[DFT (r2SCAN)] cubic TiNb2Al [Fm-3m, No. 225]: density = 6.27 g/cm³, energy above competing phases = 246 meV/atom, cohesive energy = 5.32 eV/atom, states at Fermi level = 1.31 per eV per atom
[r2SCAN+U] orthorhombic CdMnO3 [Pnma, No. 62] (remark: the magnetic order is undecided): net magnetic moment = 0.6 μB/atom
[r2SCAN+rVV10] PBrCl4 [P4/nmm], (101) surface: surface energy = 0.2 J/m2
[r2SCAN+rVV10] Zn2ZrS4 [P-31m]: density = 3.94 g/cm³, energy above competing phases = 129 meV/atom, cohesive energy = 4.29 eV/atom